Calculated properties

orthorhombic thallium copper tin selenide (Tl2Cu2SnSe4) (Fmm2); DFT-r2SCAN; ΔHf -0.37 eV per atom
CaAu6Ge2 (P4/mmm), Ga substituting for Au (12-fold site), 1 in 24; DFT-r2SCAN; ΔE_sub -0.21 eV
tetragonal MgCd4S3Te2 (I-4m2), (100)-oriented surface, film 8.6 angstroms in thickness; r2SCAN+D3(BJ)-ATM; surface energy per unit area 0.46 J/m²
orthorhombic Fe6CoPd5 intermetallic (Immm), (001)-oriented surface, film 5.6 angstroms in thickness; PBEsol+DMFT; maximum long-time d-shell magnetic moment in the paramagnetic phase 2.841 Bohr magnetons; maximum short-time (τ = 0) d-shell moment 2.961 Bohr magnetons